Simulation summary

We ran r²SCAN+rVV10 on the reaction O-H* + Ru(EtCp)2 → O-Ru(EtCp)* + EtCpH (Ru(EtCp)2 = bis(ethylcyclopentadienyl)ruthenium) at a full inhibitor layer of pivalic acid (bound by tBuCOOH + OH* → C5H9O2* + H2O; 2.8 per nm²), less one molecule per cell, on a-SiO2 with an OH site density of 4.1 sites/nm² (surface cell area 1.45 nm²) (remark: an unconfirmed saddle; one patch of a glass that a learned potential made; the slab has a lower form) and found that its reacting H-C distance at the transition state is 1.43 Å, its reacting Ru-O distance at the transition state is 2.17 Å, its reacting O-H distance at the transition state is 1.17 Å, its reacting Ru-C distance at the transition state (shortest of 5) is 2.17 Å and its reacting Ru-C distance at the transition state (longest of 5) is 3.00 Å.
When the reaction O-H* + Hf(MeCp)2Me(OMe) → O-Hf(MeCp)2(OMe)* + CH4 (Hf(MeCp)2Me(OMe) = methoxo(methyl)bis(methylcyclopentadienyl)hafnium) at a full inhibitor layer of (dimethylamino)trimethylsilane (bound by SiMe3(NMe2) + H* → SiC3H9* + C2H7N; 2.5 per nm²) on a-HfO2 with an OH site density of 6.7 sites/nm² (surface cell area 1.19 nm²) is calculated with r²SCAN+rVV10 (remark: a spectator ligand has slipped on or left its metal; one patch of a glass that a learned potential made), the reacting H-C distance at the transition state is 1.50 Å, the reacting Hf-O distance at the transition state is 2.14 Å, the reacting O-H distance at the transition state is 1.15 Å and the reacting Hf-C distance at the transition state is 2.49 Å.
We ran r²SCAN+rVV10 on the reaction N-H* + Ru(EtCp)2 → N-Ru(EtCp)* + EtCpH (Ru(EtCp)2 = bis(ethylcyclopentadienyl)ruthenium) at a full inhibitor layer of CF3COOH (bound by CF3COOH + NH2* → C2O2F3* + NH3; 3.4 per nm²), less one molecule per cell, on amorphous Si3N4, surface groups: 4.3 NH2/nm² + 4.3 NH/nm² (surface cell area 1.16 nm²) (remark: one patch of a glass that a learned potential made; the slab has a lower form) and found that its reacting H-C distance at the transition state is 1.33 Å, its reacting Ru-N distance at the transition state is 2.19 Å, its reacting N-H distance at the transition state is 1.34 Å, its reacting Ru-C distance at the transition state (shortest of 5) is 2.14 Å and its reacting Ru-C distance at the transition state (longest of 5) is 2.91 Å.
We ran r²SCAN+rVV10 on the reaction O-H* + AlMe2(OiPr) → O-AlMe(OiPr)* + CH4 (AlMe2(OiPr) = isopropoxodimethylaluminium) at a full inhibitor layer of bis(dimethylamino)dimethylsilane (bound by SiMe2(NMe2)2 + H* → SiC4H12N* + C2H7N; 1.8 per nm²) on amorphous Al2O3 with 7.2 OH per nm² (1.11 nm² cell) (remark: one patch of a glass that a learned potential made; the slab has a lower form) and found that its reacting H-C distance at the transition state is 1.57 Å, its reacting Al-O distance at the transition state is 1.86 Å, its reacting O-H distance at the transition state is 1.09 Å and its reacting Al-C distance at the transition state is 2.24 Å.